Simulation summary

Within r2SCAN+rVV10, from the Fermi surface, In3SbTe2 (#71) is found to have an average unscreened plasma frequency of 5.82 eV.

YOBr (#129) was studied in r²SCAN, where its net spin moment equals 0.00 μB per atom.

Within r2SCAN with independent particles and HSE06's gap, TiO2 (#60) (gap: HSE06, wavelength: 405, thickness: 500) is found to have a spread in the absorption edge across light polarizations of 0.14 eV, an α at λ = 405 nm of 0.00 per μm, a theoretical maximum solar cell efficiency for a film 500 nm thick of 0.0 %, an IPA optical dielectric constant of 5.89 and an Abbe value of 17.8. Experimentally, TiO2 (rutile, P42/mnm) has an electronic permittivity of 7.37 (weighted mean over directions).

GaMgLi2 (#215) was studied in r²SCAN, where its net spin moment equals 0.00 μB per atom.

Within r²SCAN, Ga4LiGeO8 (#216) is found to have a net spin moment of 0.00 μB per atom.

In2B3Se3 (#2) was studied in r²SCAN, where its formation energy from the elements equals -0.36 eV per atom.

Within r²SCAN, Pd2MgBaO6 (#162) is found to have a K0 of 97 GPa.

Within G0W0@r2SCAN (with r2SCAN's spin-orbit coupling added), CuAu-ordered Ga2AsP (P-4m2) is found to have a calculated Eg^dir (G0W0+SOC) of 2.01 eV and a lowest direct bandgap relative to the fundamental bandgap (one-shot GW with spin-orbit interaction) of 0.04 eV.